Simulation summary

RPBE//r²SCAN+rVV10 gives the etch step (*O)2SiF2 + HF(g) + NH3(g) → (*O)SiF3 + *OH + NH3(g) (HF breaking the Si-O back bond, with NH3 as the proton's relay) on a-SiO₂ surface at a coverage of 4.1 F nm⁻² (site: Si, initial bonds: F 1.56 Å, F 1.58 Å, O 1.60 Å, O 1.61 Å, bond broken: 1.61 Å, cell area: 1.45 nm²) (remark: r2SCAN+rVV10 missed its lab check on barriers; a barrierless path may exist; a higher saddle may lie on the way; a lower adsorbed state, with the proton already passed, may exist; one patch of a glass that a learned potential made; one site of one small amorphous model; the saddle covers only a later part of the step; the surface is metastable, as it has a lower form) a reaction barrier measured from the adsorbed initial state of -0.06 eV and an overall E_a (max. rise from any state to a later one, incl. desorption) of 0.39 eV.
rev-vdW-DF2//r²SCAN+rVV10 predicts that the reaction BH3(g) + H* → BH2* + H2(g) (exchange with a surface group; the two bonds swap partners) at a surface Si atom on H/Si(001)-(2×1) with ε∥ = +3.0% (periodic surface cell, 2.51 nm²) (remark: not checked against measurements; a higher saddle may lie on the way; the saddle covers only a later part of the step) has an activation energy with respect to the adsorbed reactant of 0.68 eV, a ΔE‡ measured from the infinitely separated reactants of -0.15 eV, a reverse activation energy from the adsorbed products of 0.08 eV and an effective energy barrier including the desorption step (largest climb from any state to any later state) of 0.68 eV.